Simulation summary

| Crystal | Symmetry | Case | Method | Remark | γ_surf [J m-2] |
|---|---|---|---|---|---|
| Pd4P | Cmmm | (010) surface | r²SCAN | - | 1.4 |
| LaS | Pm-3m | (221) surface | r²SCAN | - | 0.8 |
| CsPt5GaPb2 | P4/mmm | (001) surface, another cut | r2SCAN+rVV10 | - | 0.7 |
| IrBaLi (001) surface | P4/nmm, tetragonal | - | r2SCAN+rVV10 | - | 0.5 |
| ZnCd₃Pt₈Cs₄ (100) surface | P2/m, monoclinic | - | GGA-PBE | - | 0.3 |
| CsCl-type TlY (211) surface | Pm-3m, cubic | - | GGA-PBE | - | 0.8 |
| SnZrPt₂ (331) surface | Fm-3m, cubic | - | r²SCAN | perhaps lowered by a distortion | 1.1 |
| AlInO₃ (10-12) surface | P6₃/mmc, hexagonal | - | r2SCAN+rVV10 | - | 1.7 |
| Re₂BaP₂ (001) surface | I4/mmm, tetragonal | - | r²SCAN | - | 0.7 |
| zinc oxide (ZnO) | F-43m, cubic | (110) face | r2SCAN+rVV10 | - | 1.4 |
| ThRu | Pm-3m | (211) surface | GGA-PBE | - | 0.9 |
| LiLu2Pd | Fm-3m | (111) surface, another cut | r²SCAN | - | 1.1 |
| MoB₂P₄ (01-15) surface | R3m, rhombohedral | - | r²SCAN | may be polar | 2.0 |
| L10 CuAu | P4/mmm | (101) surface | GGA-PBE | - | 0.9 |
| CaMg2N2 | P-3m1 | (0001) surface | r²SCAN | - | 0.9 |
| Sn₃NiBa (100) surface | I4mm, tetragonal | spin-unpolarized | r2SCAN+rVV10 | - | 0.8 |
| Be₂Zr (10-12) surface | P6/mmm, hexagonal | - | r²SCAN | - | 2.3 |
| Al₄Zr₅ (10-11) surface | P6₃/mcm, hexagonal | - | r²SCAN | - | 1.9 |
| AlTiB₄ (0001) surface | P6/mmm, hexagonal | - | r²SCAN | - | 1.4 |
| PtHg4 | Im-3m | (100) surface | GGA-PBE | - | 0.6 |
| ZnPdLa₂ (331) surface | Fm-3m, cubic | - | r²SCAN | - | 0.9 |
| PtPdGe (011) surface | Pnma, orthorhombic | - | r²SCAN | - | 1.0 |
| PbNi₂Y₂ (111) surface | Cmmm, orthorhombic | spin-unpolarized | r2SCAN+rVV10 | - | 1.3 |
| VCo3 | Pm-3m | (100) surface, no spin | GGA-PBE | - | 3.1 |